| Formula | Case | Method | Remark | Result |
|---|---|---|---|---|
| HfO2(-111) (monoclinic, hydroxylated, terminal OH 2.3/nm², bridging OH 2.3/nm²) | band of the bend of OH bonded to two Hf (the 2nd highest in wavenumber of 4 such; one mode per cell) at the reacting site after the step O-H* + SiMe3(NMe2) → O-SiMe3* + HNMe2, 1.3 nm² cell | r2SCAN+rVV10 | such values missed their lab check in r2SCAN+rVV10; the product may have lower forms | harmonic wavenumber 861 cm-1; harmonic wavenumber with D in place of H 624 cm-1 |
| Si(110) slab with H atoms on the remaining surface sites | band of the Ge-Si stretch of SiH2 bonded to Cl and Ge (mixed with the motion of the slab's own bonds; one mode per cell) at the reacting site after the step SiH2Cl2(g) → SiH2Cl* + Cl* (at two bonded surface atoms (bare Ge and bare Ge)), 1.3 nm² cell | rev-vdW-DF2 | the product may have lower forms; less sure, as it couples to atoms that were held | harmonic wavenumber 324 cm-1 |
| NH2/NH-terminated β-Si3N4(0001) (6.0 NH2 nm⁻², 6.0 NH nm⁻²) | band of the C-C stretch of CH bonded to two C and Hf (mixed with the bend of CH bonded to two C and Hf; the 2nd highest in wavenumber of 3 such; 6 modes per cell) at the reacting site after the step N-H* + Hf(MeCp)2Me(OMe) → N-Hf(MeCp)2(OMe)* + CH4, 1.5 nm² cell | rev-vdW-DF2 | such values missed their lab check in r2SCAN+rVV10; the product may have lower forms | harmonic wavenumber (intensity-weighted mean) 1376 cm-1 |
| low quartz (SiO2) | Mg_Si–B_Si pair, charge 0, C1 symmetry, local vibrational mode: the 3rd highest of 4, in a phonon gap | r2SCAN meta-GGA | its lab check passed, but had no case like this; may lie within the host's longitudinal optical band | harmonic wavenumber 911 cm-1; harmonic wavenumber (¹⁰B in place of ¹¹B at the defect's B) 917 cm-1 |